Task: estimate the transition-state theory on rev-vdW-DF2//r2SCAN+rVV10 result for the reaction N-H* + HfCl4 → N-HfCl3* + HCl at a full inhibitor layer of HCOOH (bound by HCOOH + NH2* → CHO2* + NH3; 4.3 per nm²) on amorphous Si3N4 with 4.3 NH2 and 4.3 NH per nm² (1.16 nm² cell, gas at 10 Pa) (remark: not checked against measurements; its edge-sharing tetrahedra may be unusually reactive; one patch of a glass that a learned potential made; the slab has a lower form; with estimated vibrations).
Answer: log10 of the net rate per site in s⁻¹, ignoring competing reactions (150 °C) -7.4, log10 of the net rate per site in s⁻¹, ignoring competing reactions (250 °C) -3.7 and log10 of the net rate per site in s⁻¹, ignoring competing reactions (350 °C) -2.7